First-principles data

[HSE06] AuSiP (space group R3m): calculated smallest direct gap = 1.59 eV
[r2SCAN] CaZn(SCN)4 (space group I-4): calculated smallest direct gap = 3.95 eV
[r²SCAN+rVV10] PdPtP4 (space group P21/c): calculated smallest direct gap = 0.55 eV
[HSE06] LuCuO2 (space group R-3m): calculated smallest direct gap = 4.08 eV
[HSE06] Ga3AsO6 (space group Pm): calculated smallest direct gap = 4.34 eV
[r²SCAN+D4] HI (space group P-4): calculated smallest direct gap = 4.13 eV
[r2SCAN] Sr2Pt3O8 (space group C2/m): calculated smallest direct gap = 1.53 eV
[r²SCAN+rVV10] BaIn4I6 (space group C2/m): calculated smallest direct gap = 2.15 eV
[HSE06] CuReO3F2 (space group P21/m): calculated smallest direct gap = 1.39 eV
[r2SCAN] β-Na2S2 (space group P63/mmc): calculated smallest direct gap = 1.60 eV
[HSE06] NaGa(SeO3)2 (space group Pnma): calculated smallest direct gap = 5.05 eV
[HSE06] NaTi2N3 (space group Cmcm): calculated smallest direct gap = 0.82 eV